Computed values

defective α-AlF$_{3}$(01$\bar{1}$2) surface with one AlF$_{3}$ added as an ad-unit, reaction Al(THF)* + 3 F* → AlF3(THF)(g) at the added Al atom (originally bonded to 5 F), surface unit cell of 1.92 nm² by rev-vdW-DF2//r²SCAN+rVV10 (remark: not checked against measurements; a state may be metastable) => desorption energy of the volatile etch product 2.30 eV
fluorinated m-ZrO$_{2}$($\bar{1}$11) with 18.0 F/nm², reaction Zr(NMe2)2* + 2 F* → Zr vacancy + ZrF2(NMe2)2(g) at a top Zr atom (originally bonded to 6 F; already out on the surface, 6.4 Å from its lattice site), reconstructed surface, 1.33 nm² cell by ωB97M-V//r²SCAN+rVV10 (remark: not checked against measurements; includes a rearrangement of the surface; the surface has many rebuilt forms, and lower ones may exist; the surface is metastable, as it has a lower form) => desorption energy of the volatile etch product 3.23 eV